DFT results

According to r2SCAN + spin-orbit coupling, Ga2MoO4(SeO3)2 in Pnma, orthorhombic has a magnitude of the valence-band spin splitting of 0.00 meV, a valence-band spin-splitting coefficient α of 0.00 eV Å, a conduction band spin-splitting energy of 0.00 meV and a k-linear conduction-band spin-splitting coefficient of 0.00 eV Å.
At the r²SCAN level, intermetallic Ca2MgIr4Sn3 in P-4m2, tetragonal shows a mean Bader charge on calcium atoms of 1.46 e, a mean Bader charge on magnesium atoms of 1.57 e, a mean Bader charge on iridium atoms of -1.44 e and a mean Bader charge on tin atoms of 0.43 e.
According to r²SCAN, CaGaGe in P63/mmc has an interband contribution to ε2 at 3 eV of 20 and an interband contribution to ε2 at 5 eV of 7.2.
At the r2SCAN+U level, AgCo(SeO4)2 in C2/m, monoclinic (remark: elastically unstable) shows an elastic stiffness constant C46 of 37.9 GPa.